DFT results

Crystal, Space group, Functional, Energy of mixing from Sc2CS and In2CS in the R-3m structure [meV/atom]
monoclinic Sc5In3C4S4, "Cm, monoclinic", DFT-PBEsol, 24.25